Computed values

Crystal, Symmetry, Case, Theory, Result
HgBeGe₂As₄, P1, -, r²SCAN, E_form -0.1 eV/atom
CuZn₂Y₂, C2/m, at the lattice parameters of La₂Zn₂Cu, PBEsol+SOC, electronic density of states near the Fermi level (within about 0.2 eV) 0.823 states/eV per atom
WPt5, P4/mmm, at 16 GPa, PBEsol, mean atomic volume 14 Å3/atom
RhFe₂Cr, I4/mmm, -, MACE-MPA-0 (machine-learned potential), compression modulus 149 GPa